{"compound": "ferroelectric orthorhombic hafnium(IV) oxide", "system": "substitutional tungsten on the hafnium site (WHf), charge -3, spin 1/2, about C1 symmetry, nucleus: O with 1 W at 2.03 Å and 3 Hf at 2.04 to 2.86 Å, 2.03 Å from the atom with the most spin", "method": "r2SCAN on HSE06 geometries", "remark": "the electron may be partly the host's own; the sign means little, as η is near 1", "¹⁷O CQ [MHz]": -2.73}
{"compound": "alpha-aluminum(III) oxide", "system": "fluorine-magnesium pair (FO–MgAl), charge -1, spin 1/2, about C1 symmetry, nucleus: O with 4 Al at 1.86 to 1.99 Å, 1.9 Å from the atom with the most spin", "method": "r2SCAN on HSE06 geometries", "remark": "this charge is never the stable one", "¹⁷O CQ [MHz]": 2.35, "N↑ − N↓ in the atom's Voronoi cell [electrons]": 0.028}
{"compound": "bixbyite diindium trioxide", "space_group": "Ia-3, no. 206", "system": "gallium-oxygen pair (Ga_{In}–O_{i}), charge +1, spin 1/2, on the In site with 6 O at a mean 2.19 Å, about C1 symmetry, nucleus: O with 1 O at 1.32 Å and 2 In at 2.23 Å, 1.32 Å from the atom with the most spin", "method": "r2SCAN on HSE06 geometries", "¹⁷O CQ [MHz]": -14.5, "N↑ − N↓ in the atom's Voronoi cell [electrons]": 0.344}
{"compound": "baddeleyite (zirconium(IV) oxide)", "system": "calcium-tantalum pair (CaZr–TaZr), charge -2, spin 1/2, about C1 symmetry, nucleus: O with 1 Ta at 2.03 Å and 2 Zr at 2.08 to 2.14 Å, 2.03 Å from the atom with the most spin", "method": "r2SCAN on HSE06 geometries", "¹⁷O CQ [MHz]": -1.54, "N↑ − N↓ in the atom's Voronoi cell [electrons]": 0.032}
{"compound": "monoclinic gallium sesquioxide", "system": "fluorine-iron pair (FO–FeGa), charge +1, spin 5/2, on the O site with 3 Ga at a mean 1.91 Å and the Ga site with 6 O at a mean 2.00 Å, about C1 symmetry, nucleus: O with 2 Ga at 1.84 to 1.96 Å and 1 Fe at 1.93 Å, 1.93 Å from the atom with the most spin", "method": "r2SCAN on HSE06 geometries", "¹⁷O CQ [MHz]": 4.21, "N↑ − N↓ in the atom's Voronoi cell [electrons]": 0.169}
{"compound": "MgO", "space_group": "Fm-3m", "system": "Sc on Mg's site next to Sc on Mg's site, charge +1, spin 1/2, about D2h symmetry, nucleus: O with 4 Mg at 2.06 to 2.16 Å and 2 Sc at 2.15 to 2.16 Å, 2.15 Å from the atom with the most spin, mean of 2 alike", "method": "r2SCAN on HSE06 geometries", "remark": "the sign means little, as η is near 1", "¹⁷O CQ [MHz]": -1.03}
{"compound": "ordered Hf0.5Zr0.5O2", "space_group": "Pc, no. 7", "system": "substitutional iron on the hafnium site (FeHf), polar orthorhombic phase, Hf and Zr in alternate (001) planes, charge +1, spin 5/2, about C1 symmetry, nucleus: O with 1 Fe at 1.88 Å, 1 Hf at 2.11 Å and 1 Zr at 2.23 Å, 1.88 Å from the atom with the most spin", "method": "r2SCAN on HSE06 geometries", "remark": "a lower, rearranged state exists", "¹⁷O CQ [MHz]": -4.41, "N↑ − N↓ in the atom's Voronoi cell [electrons]": 0.116}
{"compound": "HfSiO4", "space_group": "I41/amd", "system": "Zn on Hf's site, charge -1, spin 1/2, about Cs symmetry, nucleus: O with 1 Si at 1.62 Å, 1 Hf at 2.16 Å and 1 Zn at 2.16 Å, 2.59 Å from the atom with the most spin", "method": "r2SCAN on HSE06 geometries", "remark": "this charge is never the stable one", "¹⁷O CQ [MHz]": 3.32, "N↑ − N↓ in the atom's Voronoi cell [electrons]": 0.020}